DFT results

SrCaBiCmO6 (space group P-1, triclinic) | r2SCAN | formation energy -2.56 eV per atom